We ran dielectric-dependent PBE0 on the Hf₀.₉Lu₀.₁O₁.₉₅/Si interface (remark: a learned potential made the glass; this method failed its lab check) and found that its calculated insulator gap is 6.188 eV.